Simulation summary

When the initial uptake of tetrakis(dimethylamido)titanium after the inhibitor bis(dimethylamino)dimethylsilane (100 Pa; a full layer wherever it stays) on bare Ru(0001) versus amorphous SiO2 with 4.1 OH per nm² (precursor at 10 Pa) is calculated with transition-state theory on rev-vdW-DF2//r²SCAN+rVV10 (no better than guessing on published processes) (remark: this method missed its lab check on sticking probabilities; first steps on ideal surfaces, not a film's selectivity; one patch of a glass that a learned potential made; the slab has a lower form; this approach missed its lab check on selectivity; uptake on Ru(0001) may be too high; uptake on SiO2 may be too high), the decadic logarithm of the uptake rate ratio r(Ru(0001))/r(SiO2) at 150 °C is -10.8 and the decadic logarithm of the uptake rate ratio r(Ru(0001))/r(SiO2) at 250 °C is -9.3.